{"compound": "WS3", "space_group": "I4/mcm", "system": "at 3 GPa", "method": "MACE-MPA-0 (machine-learned potential)", "remark": "doubtful: it includes the strain energy of another functional's geometry", "enthalpy difference with respect to the P4/nmm structure [meV/atom]": -195.7}